Calculated properties

Sr$_{2}$ZrPbO$_{6}$ [P4/mmm]; PBE (remark: doubtful); hole mass (harmonic mean over directions) 0.705 m_e
ordered Sn$_{0.5}$Si$_{0.5}$O$_{2}$ [P$\bar{3}$m1]; r²SCAN (remark: doubtful); hole mass (harmonic mean over directions) 2.342 m_e